| compound | symmetry | method | ΔHf [eV/atom] |
|---|---|---|---|
| Mg2WCo5B2 | P4/mbm | r2SCAN | -0.07 |
| KHgMnBr5 | C2/c | r2SCAN+U+rVV10 | -1.12 |
| ScCo2SiC | Cmcm | r2SCAN | -0.54 |
| Mg2Ni4Ga3 | Cmce | r2SCAN | -0.31 |